Computed values

formula & space group & system & method & remark & result \\
\hline
orthorhombic Al4 O7 Sn1 & Pmn21 & (100) slab & r2SCAN+rVV10 & edges about 0.7 eV deeper on a face of like energy & semilocal EA 2.48 eV; VBM depth below vacuum (semi-local functional) 6.40 eV \\
monoclinic As3 Ge2 Li1 & Cc & (010) slab & r2SCAN+rVV10 & - & surface energy 0.81 J/m2 \\
hexagonal Ag3 Cd2 Rb1 & P6/mmm & (10-10) slab, slab: large & r2SCAN meta-GGA & - & H2O adsorption energy (r2SCAN) -0.60 eV; NH3 adsorption energy (r2SCAN) -0.49 eV; adsorption energy of H2O relative to that of NH3 at the r²SCAN level -0.109 eV \\
NbV3Sb4O20 & P2 & - & r2SCAN+rVV10 & - & D_calc 5.06 g/cc; decomposition energy ΔE_d (compound minus competing phases) 179 meV per atom; cohesive energy E_c 5.09 eV/atom \\
monoclinic Hf2 N4 Zr3 & C2/m & (001) slab & r2SCAN meta-GGA & - & surface energy 2.16 J/m2 \\
monoclinic Cl1 Cr1 Ho1 O4 & C2/m & - & DD-r2SCANH & 4f levels left out & difference between the lowest direct and fundamental band gaps (E_dir − E_g) in DD-r2SCANH 0.36 eV \\
CoPtBe2 & Fm-3m & - & r2SCAN meta-GGA & - & cell volume per atom 10.1 A^3/atom \\
tetragonal magnesium boronitride (Mg3BN3) & P4/mmm & nitrogen-site phosphorus (P_{N}) & r2SCAN, against HSE06's band edges & - & donor ionization energy 0.50 eV; deepest defect level measured from the nearest band edge 0.50 eV \\